DFT results

an In vacancy near the interface of Al2O3 on cation-terminated In0.5Ga0.5As(001), 9.3 Å into the In0.5Ga0.5As from interface 2, the lower cation-terminated (001) face of In0.5Ga0.5As against Al2O3, at a site bonded to 4 As by HISS (remark: one site in one model; a metastable level in HSE06; the defect moves or rebonds away from this site; not converged with the cell's size; the same calculation in HSE06 missed its lab check) => ε(0/-1) − E$_{VBM}$, In$_{0.5}$Ga$_{0.5}$As 0.19 eV